Calculated properties

rev-vdW-DF2 run on (111) face of bare iridium, ordered monolayer of the thiol C12H23F3S (R-SH → RS* + ½ H2, R = 12,12,12-trifluorododecyl), grafting density 3.93 molecules/nm², 1 per simulation cell (remark: not checked against measurements; a thicker slab probably binds a little more strongly) finished: grafting energy per molecule from the vapour onto the ungrafted surface (favourable when negative) = -2.82 eV, area-normalized reaction energy with respect to the uncoated substrate and the vapor (negative values favorable) = -11.1 eV/nm²
PW6B95-D3(BJ)//ωB97X-D3(BJ) run on vapor-phase conversion of Pt(CH2CHCH2)2 and GeH4 into PtH(CH2CHCH2) and GeH3CH2CHCH2 by exchange of ligands (remark: not checked against measurements) finished: singlet TS enthalpy at 298 K with respect to the isolated reactants (step 1 of 2) = 35.1 kJ/mol